DFT results

ordered GeS0.25Se0.25Te0.5 (010) surface [Cm, monoclinic], 10.0 Å slab by PBEsol → surface energy per unit area 0.35 J/m2